First-principles data

compound, space group, case, method, remark, result
ordered Zn0.5Cd0.5Sn2O3, No. 6, at 5 GPa, DFT-PBEsol, -, mean electron mass 0.45 m_e
LaYTa2O8 (lanthanum yttrium tantalum oxide), No. 5, -, DFT-r2SCAN, -, shortest distance from Y to its first shell of neighbours 2.314 Å; longest distance from Y to its first shell of neighbours 2.494 Å
Pr2Fe2O3Se2, No. 139, -, HISS, -, largest spin moment on one atom 3.312 μB
Cs2NaVI6 (cesium sodium vanadium iodide), No. 164, +1.5% shear strain between [1-100] and [0001], MS0, "doubtful: the average over energy may be far from the value at the Fermi level itself, and can even change the other way", density of states within about 0.2 eV of the Fermi level 0.527 states/eV per atom
Sc2Cu2Al2InSn, Cmmm, +0.75% biaxial strain in the (100) plane, PET-MAD-S 1.6 (machine-learned potential), -, volume 17.9 Å³/atom
COS, No. 160, -, HSE06+D3, -, calculated band gap 6.18 eV
K2NiF4-type Ba2SnO4, -, "+2% uniaxial strain along [110], other dimensions held", DFT-HSE06, -, calculated band gap 4.29 eV
LiCd2GaS4 (lithium cadmium gallium sulfide), No. 121, -, vdW-DF-C09, -, hole mass (harmonic mean over directions) 0.466 m_e
In2Al4As5Sb, P3m1, -, SOGGA, -, calculated smallest direct gap 0.399 eV
intermetallic Ca2NiAu3Ga4, No. 115, +2.4% biaxial strain in the (100) plane, DFT-r2SCAN, doubtful, energy relative to the unstrained cell 8.962 meV/atom
intermetallic Mg4LaAl3, No. 123, -, DFT-HSE06, -, density of states within about 0.2 eV of the Fermi level 0.334 states/eV per atom
Nb2MoReSe8, P3m1, on the lattice of Nb2MoReS8, r2SCAN+rVV10, -, density of states within about 0.4 eV of the Fermi level 0.400 states/eV per atom; spin polarisation near the Fermi level 1.77 %; largest spin moment on one atom 0.528 μB